r²SCAN gives Ba5Sr2Au4 in C2/m an average partial charge on barium by Bader partitioning of 0.97 e, an average partial charge on strontium by Bader partitioning of 1.19 e and an average partial charge on gold by Bader partitioning of -1.81 e.